DFT results

r2SCAN ΔSCF on r2SCAN+rVV10 geometries run on bare W(110), surface W atom (bonded to 10 W, and to 2 C of the adsorbate; 0.1 Å above the adsorbate-free surface's top heavy atom) beside intact adsorbed hexafluoroacetylacetone (enol), coverage 0.88 per nm² (remark: its lab check passed, but had no case like this) finished: W 4f7/2 binding energy (referenced to the Fermi level, calibrated to one measured line) = 31.30 eV, binding energy offset of the tungsten 4f7/2 photoemission peak from the substrate's own peak = -0.09 eV, initial-state W 4f7/2 chemical shift referenced to the substrate signal = 0.06 eV, final-state contribution to the W 4f7/2 core-level shift relative to the substrate peak = -0.15 eV